AlAgU (space group #194) by DFT (r2SCAN) => density of states N(E) averaged over approximately EF ± 0.2 eV 0.696 states/eV per atom, spin polarization near the Fermi level 41.80 %, largest atomic spin magnetic moment 2.930 μ_B
Al2Cu3CoHf2 (space group #156), -1.6% uniaxial strain parallel to [11-20] by DFT (r2SCAN) => density of states N(E) averaged over approximately EF ± 0.2 eV 0.478 states/eV per atom, E_strained − E_unstrained 2.507 meV atom⁻¹, uniaxial stress (+ tensile, − compressive) -3.406 GPa
Ta5Mn4Ni (space group P4/mmm), +2% biaxial strain in the (001) plane by DFT (r2SCAN) => density of states N(E) averaged over approximately EF ± 0.2 eV 0.577 states/eV per atom, E_strained − E_unstrained 13.98 meV atom⁻¹, half-trace of the in-plane stress tensor (compression negative) 8.086 GPa
Ta5Ti3 (space group #123) by r2SCAN-L => density of states N(E) averaged over approximately EF ± 0.2 eV 1.932 states/eV per atom
Ti4Ru5Al (space group P4/mmm), -1.2% uniaxial strain along [100] by DFT (r2SCAN) => density of states N(E) averaged over approximately EF ± 0.2 eV 0.226 states/eV per atom, E_strained − E_unstrained 2.868 meV atom⁻¹, uniaxial stress (+ tensile, − compressive) -4.902 GPa
Zr5Cu2In (space group I4/mmm), on the lattice of Zr5Cu2Al by DFT-PBEsol => density of states N(E) averaged over approximately EF ± 0.2 eV 0.801 states/eV per atom
Ti2TaSiC4 (space group #156), under biaxial strain of -3% in the (10-10) plane by HISS => density of states N(E) averaged over approximately EF ± 0.2 eV 0.173 states/eV per atom, E_strained − E_unstrained 25.79 meV atom⁻¹, half-trace of the in-plane stress tensor (compression negative) -11.19 GPa
Sn2CoNiPd4 (space group #47) by DFT (r2SCAN) => density of states N(E) averaged over approximately EF ± 0.2 eV 0.317 states/eV per atom, spin polarization near the Fermi level -21.71 %, largest atomic spin magnetic moment 1.727 μ_B